formula; space group; case; theory; result
vacancy-ordered double perovskite Cs₂SnCl₆; -; +2.4% biaxial strain in the (001) plane, other dimensions held; vdW-DF-cx; "energy relative to the unstrained structure 2.985 meV/atom; average in-plane stress (tensile positive) 0.564 GPa"
LiCuH₂; P4/mmm, tetragonal; -; PBEsol; average DOS within approximately ±0.2 eV of the Fermi level 0.068 states/eV per atom